{"formula": "clean, distorted cubic TaN(100) surface", "case": "surface Ta atom (bonded to 5 N, and to F of the adsorbate; 0.7 Å below the adsorbate-free surface's top heavy atom) beside intact adsorbed hexafluorobutadiene, 0.65 nm⁻² coverage", "xc": "r2SCAN on r2SCAN+rVV10 geometries", "remark": "the thin slab distorts; the surface is metastable, as it has a lower form; at best metastable, as a reacted form is lower", "ground-state Bader charge of Ta [e]": 1.92, "final-state Bader charge of Ta, including the core-hole charge [e]": 1.42}
{"formula": "clean Ta(110)", "case": "surface Ta atom (bonded to H and 10 Ta, and to C and Al of the adsorbate; 0.1 Å above the adsorbate-free surface's top heavy atom) beside reacted AlMe2Cl (split into C2H5Al (on Ta), H (on Ta) and Cl (on Ta)), 0.81 nm⁻² coverage", "xc": "r2SCAN on r2SCAN+rVV10 geometries", "remark": "other products may be lower", "ground-state Bader charge of Ta [e]": 0.34, "final-state Bader charge of Ta, including the core-hole charge [e]": -0.45}